Calculated properties

PET-OMat-S (machine-learned potential) run on half-Heusler TaFeSb, (110) surface, 6.2 Å thick film finished: surface energy = 1.90 J/m2
DFT-PBE run on FeCoPtNi (P4mm, #99), (110) surface, 3.7 Å thick film (remark: doubtful: it includes the strain energy of another functional's geometry) finished: surface energy = 2.32 J/m2
DFT-PBEsol run on Ti2IrCo2Al (Amm2, #38), (010) surface, 3.8 Å thick film finished: surface energy = 2.17 J/m2
PET-OMAD-S+D3(BJ) (machine-learned potential) run on alpha-cristobalite GeO2, (001) surface, 5.5 Å thick film finished: surface energy = 1.74 J/m2